Simulation summary

Calculations on TaP (I41md, tetragonal) ([001] axis strained uniaxially by -1.2%) with vdW-DF2 yield an E_strain of 1.485 meV/atom and a uniaxial stress (tension positive) of -2.201 GPa.
Calculations on ZnHg2Te3 (I212121, orthorhombic) with DFT (PBEsol) yield a density of states within about 0.4 eV of the Fermi energy of 0.069 states/eV per atom.
Calculations on Zr4InC2Se (P-6m2) with DFT (LDA) yield a formation energy from the elements of -1.1 eV atom⁻¹.
With GLLB-SC, we obtain for YHSe2 (P21/m) an electron effective mass of 1.13 m₀.
With GAM, we obtain for InBiTe2 (R-3m) a lowest optical phonon frequency at Γ (imaginary shown as negative) of -30.36 cm-1.
With hybrid DFT (HSE06), we obtain for Cu3Ni2 (C2/m) (on the lattice of Mo3Ni2) a lowest optical phonon frequency at Γ (imaginary shown as negative) of 36.48 cm-1.
Calculations on KNaCdTe2 (I-4m2) with hybrid DFT (HSE06) (remark: doubtful: it includes the strain energy of another functional's geometry) yield a formation energy from the elements of -0.9 eV atom⁻¹.
Calculations on Ga2SiSe (I-42d, tetragonal) with PET-OMAD-S+D3(BJ) (machine-learned potential) yield a mean atomic volume of 22 Å^3/atom.